formula, space group, method, result
half-Heusler NiLuSb, F-43m, r²SCAN, closest Lu–Ni contact distance 2.70 angstrom; closest Ni–Sb contact distance 2.70 angstrom
monoclinic C₇H₂Cl₃N, P2₁/c, r2SCAN+rVV10, closest C–H contact distance 1.08 angstrom; closest C–N contact distance 1.17 angstrom; smallest carbon–carbon separation d_min 1.38 angstrom; closest C–Cl contact distance 1.71 angstrom